Simulation summary

## adsorbed CH2C(C)CH2 → adsorbed CH2C(C)CH + adsorbed H on η2-CuAl(001) with Al/Cu termination, lattice axes labelled so that b < c < a
optB88-vdW//rev-vdW-DF2 results
remark: not checked against measurements
reaction energy at infinite separation of the adsorbed species: 1.08 eV

## hexagonal gallium nitride, germanium–nitrogen complex (Ge_{Ga}–N_{i}), charge +1, C1 but nearly Cs symmetry, local vibrational mode: the 4th highest of 4, in a phonon gap
DFT (r2SCAN) results
kinetic energy distribution (KED) fraction for the N atom in the defect: 0.35
fraction of the mode's kinetic energy on one N atom 1.34 Å from the defect N atom: 0.34
fractional contribution to the mode kinetic energy from a Ge neighbour 1.81 Å away from the N of the defect: 0.08
fractional contribution to the mode kinetic energy from a Ga neighbour 1.91 Å away from the N of the defect: 0.05
polar angle θ of the displacement relative to c (defect N): 59 degrees

## short-circuited IrO2(100)/Hf0.5Zr0.5O2(001)/IrO2(100) capacitor with a polar Pca2_1 film and O-terminated electrodes, 8 cation planes thick, ordered alloy, rutile IrO2 strained to fit the film, abrupt single-domain model, polarization counted from cubic fluorite, with 1 O added for each outermost cation at its top interface
PBEsol with a finer k-mesh on r²SCAN+rVV10 geometries results
remark: not checked against measurements
ΔE (Pup state minus P_down state): -1.06 J/m^2

## gaseous TeCl(NEt2), name: chloro(diethylamido)tellurium
ωB97X-D3(BJ) results
zero-point energy: 3.845 eV

## sphalerite (zinc sulphide), diffusion of interstitial gold, path: the lowest for long-range travel, charge +1
DFT (r2SCAN) results
remark: not checked against measurements
activation energy for migration under hydrostatic strain, volume change -1.5%: 0.707 eV
activation energy for migration under hydrostatic strain, volume change +1.5%: 0.778 eV
activation energy for migration in the most favorable orientation, (001) biaxial strain of -2%: 0.795 eV
activation energy for migration in the most favorable orientation, (001) biaxial strain of +2%: 0.813 eV
Em under [110] uniaxial stress at -1% strain (most favourable orientation): 0.733 eV
Em under [110] uniaxial stress at +1% strain (most favourable orientation): 0.720 eV

## polar Pca2₁ phase of ZrO2 with 6.25 cat.% Ge and 6.25 cat.% Ce, zero pressure, one Zr28Ge2Ce2O64 SQS
r²SCAN+rVV10 results
remark: not checked against measurements
mean high-frequency relative permittivity: 5.12

## silanol-terminated SiO2(101) in the α-cristobalite structure, αOH = 4.9 OH/nm² (single silanols only), reaction O-AlH2(NEtMe2)* + O3 → O-AlH(NEtMe2)(OOOH)* (oxidant's insertion; following O-H* + AlH3(NEtMe2) → O-AlH2(NEtMe2)* + H2; the grafted Al is bonded to one O of the surface), periodic surface cell, 1.63 nm²
r²SCAN+rVV10 results
remark: not checked against measurements
adsorption energy prior to reaction, negative for binding: -0.38 eV
overall reaction energy, from the separated reactants to the product: -4.21 eV
reaction energy at the most stable site found, from separated reactants to product: -4.37 eV

## reconstructed amorphous Al2O3 with OH, plus 5.4 HF per nm², recoil ejection of H2O from the surface, single trajectory, 1.136 eV kick to the whole H2O along the outward normal, not covalently bound, O 0.96 Å below the topmost atom, 1.11 nm² surface cell at 0 K
r²SCAN molecular dynamics results
remark: may be off, as the trajectory didn't conserve energy well; a learned potential made the glass
greatest atomic displacement in the substrate at the instant the recoiling H2O escapes: 0.80 Å

## Al(CH$_3$CH(CH$_2$)CH$_3$)2Cp adsorbed on the Al/Ru-terminated RuAl(110) surface
rev-vdW-DF2 results
remark: an adsorbate's ring lies on the surface, and has nearly left its metal
nearest-neighbour distance from adsorbate Al to surface Al: 2.63 Å
shortest Al–Ru bond length between adsorbate and surface: 2.66 Å
shortest C–Ru bond length between adsorbate and surface: 2.23 Å
shortest H–Ru bond length between adsorbate and surface: 1.95 Å
longest Al-C bond length in the adsorbate: 2.06 Å
length of the C–H bond in the adsorbed state: 1.16 Å

## pristine bixbyite-type In2O3(111), C atom (bonded to 3 H and C) of intact adsorbed EtSH, adsorbate coverage of 0.56 per nm²
PBEsol ΔSCF on r²SCAN+rVV10 geometries results
remark: its lab check passed, but had no case like this; at best metastable, as a reacted form is lower
C 1s core ionization energy (relative to the vacuum level of the surface with no adsorbate, calibrated using one experimental peak): 290.54 eV

## Ge(100)-(2×1):H,OH with one of each on every dimer and all OH along the same edge of the row, Cl atom (bonded to Ge of the surface; accepting an H bond from O) of reacted HfCl4 (split into Cl3HHfO (with OH from the slab, on O) and Cl (on Ge)), adsorbate coverage of 0.78 per nm²
r²SCAN ΔSCF on r²SCAN+rVV10 geometries results
remark: its lab check passed, but had no case like this; other products may be lower
Cl 2p3/2 core ionization energy (relative to the vacuum level of the surface with no adsorbate, calibrated using one experimental peak): 203.43 eV

## NbAl3 (niobium trialuminide) (I4/mmm), osmium diffusion by exchange with a vacancy, occupying the Al lattice site, associated with a missing Al atom
DFT (r2SCAN) results
Q_Bader(Os), lowest-energy state: -3.17 e
μ(Os) in the lowest-energy state: 0 μB
ground-state relaxation volume: -2.6 Å^3
minimum Os-Nb distance in the ground state: 2.62 Å
minimum Os-Al distance in the ground state: 2.65 Å

## BAs (space group F-43m) doped with Se to 2.3×10²¹ cm⁻³ (6.25% substitution of As), periodically doped with neutral impurities, r2SCAN cell parameters from before doping, excluding SOC
LAK on r²SCAN geometries results
remark: not checked against measurements
VBM energy of the doped crystal relative to the pristine VBM, after alignment at the host cores: -0.148 eV
Bloch character retained by the valence band edge: 99 %
fraction of the valence band edge state on selenium: 2.7 %
dopant-induced CB edge shift (host-core reference): -0.171 eV
conduction-band-edge spectral weight after doping: 97 %
CBM weight on Se: 7.6 %

## cubic boron nitride, interstitial nitrogen (N_{i}), net magnetization 1 μB (q = 0), 0 μB (q = -1)
HISS results
remark: this method missed its lab check
(0/−1) defect level above the top of the valence band: 3.71 eV
(0/−1) defect level below the bottom of the conduction band: 2.94 eV

## monoclinic ZrO2(-111) hydroxylated to 4.5 bridged OH groups/nm², C atom (bonded to 3 H and C; one of 4 alike) of intact adsorbed SiH3(NiPr2), adsorbate coverage of 0.75 per nm²
r²SCAN ΔSCF on r²SCAN+rVV10 geometries results
remark: its lab check passed, but had no case like this; a bond of the surface opens
C 1s core ionization energy (relative to the vacuum level of the surface with no adsorbate, calibrated using one experimental peak): 289.01 eV

## Ge:Pb (Fd-3m, [Pb] = 3.4×10²⁰ cm⁻³, 0.781% of Ge sites), non-SOC calculation, ordered array of neutral impurities, host at its undoped r2SCAN lattice constants, conduction band edge defined at L
LAK on r²SCAN geometries results
remark: not checked against measurements
position of the Γ conduction-band minimum relative to Ec before doping: 0.032 eV
doping-induced shift of the Γ valley relative to the conduction band edge: 0.002 eV
energy of the Δ valley (0.81 of the way from Γ to X) above the conduction band minimum in the undoped host: 0.300 eV
doping-induced shift of the conduction band valley at 0.81 of the way from Γ to X relative to the band edge: 0.000 eV

## In-Ga-O in the amorphous phase (In:Ga at. ratio 2:1), In atom (bonded to 5 O at 2.05 to 2.23 Å), defect-free quenched configuration #3
r²SCAN with semicore states results
remark: such values missed their lab check, which had only other elements; a learned potential made the glass
¹¹⁵In nuclear quadrupole coupling constant (C_Q): 116 MHz

## adsorbed N2H4 on Si(110):H with every surface Si site bearing one H, molecular adsorbate, areal density 0.80 nm⁻²
r²SCAN+rVV10 results
shortest nonbonded N···Si distance between adsorbate N and surface Si: 3.25 Å
largest adsorption-induced change in N-N bond length: -0.006 Å
maximum adsorption-induced N–H bond length change: 0.002 Å

## reactant adduct in the vapor-phase protolysis step In(NH2)2Cl + NH3 → In(NH2)3 + HCl, spin multiplicity 1
PW6B95-D3(BJ)//ωB97X-D3(BJ) results
remark: not checked against measurements
ΔH_298 with respect to the isolated reactants: -80.5 kJ/mol

## interstitial O near SiO2 on polar Al0.25Ga0.75N faces, 2.4 Å into the Al0.25Ga0.75N from interface 2, the N face, (000-1), of Al0.25Ga0.75N against SiO2, bonded to 2 Al + 2 Ga at charge +2, bonded to 2 Al + 1 Ga at charge -2
TASK results
remark: one site in one model; includes a wider rearrangement of the stack; the defect moves or rebonds away from this site; its depth differs with its charge; the same calculation in HSE06 missed its lab check
U_eff = E(q+1) + E(q−1) − 2E(q) at q = +1: -0.16 eV
U_eff = E(q+1) + E(q−1) − 2E(q) at q = 0: 1.14 eV

## zinc-blende aluminum arsenide (F-43m), aluminum vacancy defect (Vac_{Al}), net magnetization 2 μB (q = -1), 1 μB (q = -2)
hybrid DFT (HSE06) results
remark: the spin is unsure; such energies were too low in their lab check
vertical emission energy for radiative electron capture at charge state -1: 0.75 eV
vertical photoionisation energy for electron release from charge state -2: 1.31 eV
vertical transition energy for radiative hole capture, initial charge state -2: 0.77 eV
Franck-Condon photoionization energy for hole release from charge -1: 1.34 eV

## gas-phase ligand exchange Ni(Me-amd)2 + AlH3 → NiH(Me-amd) + AlH2(Me-amd), Me-amd: N,N'-dimethylacetamidinate
ωB97M-V//ωB97X-D3(BJ) results
remark: not checked against measurements; spin-contaminated
TS enthalpy at 298 K relative to separated reactants (singlet pathway, step 1 of 2): -136.6 kJ/mol

## shorted FeCAP made of (001)-oriented Pca21 Hf0.5Zr0.5O2 and Mo(110) electrodes, 8 cation planes thick, ordered alloy, bcc Mo strained to fit the film, abrupt single-domain model, polarization counted from cubic fluorite, with Mo in place of all the outermost cations and 1 O added for each outermost cation at its top interface, polarized away from the top interface
TASK on r²SCAN+rVV10 geometries results
remark: the same calculation in HSE06 missed its lab check; sensitive to spin; the film became distorted at an interface
Schottky barrier for electrons ΦBn (P away from the contact): 3.20 eV
conduction-band offset from the electrode Fermi level (P toward the interface): 1.73 eV
φBp at the interface where P points from the electrode into the film: 2.16 eV
hole barrier Φh at the interface with positive bound polarization charge: 3.62 eV

## amorphous Y2Si2O7 with one added Rh atom, q = +2, ensemble mean over amorphous models, lowest-energy site in each
DFT (r2SCAN) results
remark: this method missed its lab check; a learned potential made the glass
shortest Rh–X distance (X = any atom): 2.00 Å

## gallium on the hafnium site near the interface of a-HfO2 on a-InGa3Zn2O8, 1.9 Å into the amorphous HfO2 from interface 1, at a site bonded to 6 O, Fermi level at the VBM of amorphous InGa3Zn2O8, against α-Ga and hcp Hf
HISS results
remark: one site in one model; not converged with the cell's size; a hybrid's energy for a metal is a doubtful reference; not checked against measurements
E^f (q = +1): 4.63 eV

## β-Ga2O3 (C2/m), Ca on Ga's site next to In on Ga's site, charge +1, spin 1, on the Ga site with 6 O at a mean 2.00 Å and the Ga site with 6 O at a mean 2.00 Å, about C1 symmetry, nucleus: Ga with 4 O at 1.80 to 1.91 Å, 1.91 Å from the atom with the most spin
hybrid DFT (HSE06) results
remark: the isotropic part lacks core polarization
smallest-magnitude principal value of the ⁶⁹Ga hyperfine tensor: -35.9 MHz
intermediate-magnitude principal value of the ⁶⁹Ga hyperfine tensor: -38.0 MHz
largest-magnitude principal value of the ⁶⁹Ga hyperfine tensor: -39.4 MHz

## Fe (iron) (Im-3m), (100) cleavage through a layer of interstitial H, H coverage 3.22 atoms nm⁻² or 1 per 4 primitive 1×1 cells, no net cell charge, cleavage through a 1.39 Å interlayer gap
DFT (PBEsol) results
rigid-body separation energy E_sep at a crack opening of 0.25 Å: 0.390 J/m^2
rigid-body separation energy E_sep at a crack opening of 0.45 Å: 1.059 J/m^2
rigid-body separation energy E_sep at a crack opening of 0.6 Å: 1.643 J/m^2
rigid-body separation energy E_sep at a crack opening of 0.65 Å: 1.841 J/m^2
rigid-body separation energy E_sep at a crack opening of 0.9 Å: 2.786 J/m^2
rigid-body separation energy E_sep at a crack opening of 1.4 Å: 4.162 J/m^2

## wurtzite beryllium oxide (P63mc), palladium interstitial (Pd_{i})
DD-RSH-CAM results
remark: a further charge may be stable; a lower state may be missing; this method missed its lab check
q_max (stable charge states): 4 e
minimum stable charge state: -4 e

## a-InGaZnO4, O atom (bonded to 1 In, 1 Ga and 2 Zn; 3.46 Å from the defect) at an O vacancy holding one H (charge -1; as H on metal; the missing O was bonded to 2 In and 1 Zn; nearest metals In at 1.8 Å, In at 1.9 Å, Zn at 2.2 Å, Ga at 2.8 Å and Ga at 3.0 Å)
DFT (r2SCAN) results
remark: such values missed their lab check; a learned potential made the glass; the structure isn't a minimum in HSE06; it may ionize in a larger cell; metals trap two of the electrons, and in HSE06 such forms are almost never as stable as charge +1
¹⁷O quadrupole coupling constant (C_Q): 2.61 MHz
asymmetry parameter of the nuclear quadrupole interaction: 0.73

## reaction TaH(NH2)Cp2* → Ta(NH2)Cp2* + H* on N-terminated ε-TaN(10-11)
harmonic transition-state theory on optB88-vdW//rev-vdW-DF2 results
remark: the same calculation in rev-vdW-DF2 missed its lab check on barriers; an adsorbate's ring lies on the surface, and has nearly left its metal
log10(kf/s⁻¹) at 200 °C: 6.4
log10(kf/s⁻¹) at 300 °C: 7.7
log10(kf/s⁻¹) at 400 °C: 8.7

## W (Pm-3n), Br trapped at a vacancy, the lowest of the inequivalent W sites, Br next to 10 W
DFT (r2SCAN) results
smallest ħω of the three localized Br modes in a rigid host lattice: 17 meV
Br vibrational energy ħω (middle of three modes, frozen host lattice): 20 meV
ħω_max of the three Br modes (fixed host): 27 meV

## reaction Ti(N(CH3)2)2Cl2* + SiCl3* → Ti(N(CH3)2)2Cl* + SiCl4* on Si/Ti-terminated C54-TiSi2(131) (axes a < b < c)
r²SCAN+rVV10//rev-vdW-DF2 results
remark: the same calculation in rev-vdW-DF2 missed its lab check; close to its periodic image, so may depend on the cell's size; only an estimate, as no saddle converged; further bonds break past the saddle; the top lies below the separated reactants or products
activation barrier with respect to the separately adsorbed reactants: 1.48 eV